Computed values

[MACE-MPA-0 (machine-learned potential)] β-NiAs2, (100) surface, d_slab = 11.7 Å: surface formation energy = 1.17 J/m²
[optB86b-vdW] Ni2GeSi (P21/m), (010) surface, 3.4 Å film: workfunction = 4.67 eV
[PET-MAD-S 1.6 (machine-learned potential)] Sn4Au3CuMg4 (P-43m, No. 215): transverse wave speed cT in a polycrystalline solid = 2.113 km s⁻¹, Debye temperature ΘD from the average sound velocity = 251.7 K
[PBEsol] LuCsS2 (P6_3/mmc, No. 194), neutral Cs vacancy (V(Cs)), 32-atom simulation cell: average outward displacement of the defect's nearest neighbors = 0.033 Å, largest atomic shift in the host crystal = 0.038 Å